According to DFT-PBEsol, a sheet of BiSbSeTe2 (+3% biaxial strain in its plane) has a mean nearest-neighbor separation of 3.024 angstrom, a thickness excluding van der Waals radii of 6.886 angstrom, a shortest bond length from Te to its first coordination sphere of 3.003 angstrom and a d_max from Te to its first coordination shell of 3.047 angstrom.
At the DFT (LDA) level, barium bismuth niobium oxide (Ba2BiNbO6) (P4/mmm, No. 123) (P = 6 GPa) (remark: doubtful) shows an electronic DOS in a window of about ±0.2 eV centered on the Fermi energy of 0.132 states/eV per atom.